Computed values

| Compound | Space group | Functional | Formation energy per atom [eV atom⁻¹] |
|---|---|---|---|
| Sc3Ru3AlGe2 | P-62m | r²SCAN | -0.8 |
| HfNi2As | P63/mmc | r²SCAN | -0.6 |
| GaCrIrO6 | P42nm | r2SCAN+U | -1.6 |
| Zr2CoPt | Amm2 | r²SCAN | -0.7 |
| SrPd2In | Pmmn | r²SCAN | -0.7 |
| LaCoAg | C2/m | r²SCAN | 0.0 |
| Mn4CrO8 | C2/m | r2SCAN+U | -2.0 |
| FeCo5 | C2/m | r²SCAN | -0.1 |
| K3CaF6 | P21/c | r²SCAN | -3.0 |
| PbEu2I6 | R-3m | r2SCAN+rVV10 | -1.5 |
| ZrIn5 | Cm | r²SCAN | -0.1 |
| Mg6Zn5Sn | Immm | r²SCAN | -0.1 |